GGA-PBE run on orthorhombic CoFe₇ (No. 65) finished: lattice constant a = 2.832 Å, cell length b = 4.015 Å, c = 16.05 Å, crystallographic density Dx = 8.187 g/cm3, average nearest-neighbour interatomic distance = 2.450 Å
GGA-PBEsol run on tetragonal Mn₂NdSi₂ (No. 139), +0.75% uniaxial strain parallel to [110] finished: average strain perpendicular to the loading direction = -0.153 %